InAg2Sb (Pmmm)
functional: SevenNet-l3i5 (machine-learned potential)
average volume per atom: 23 Å³ per atom